## monoclinic V3MoH4 (space group C2/m)
r2SCAN results
calculated VBM–CBM gap: 0.0 eV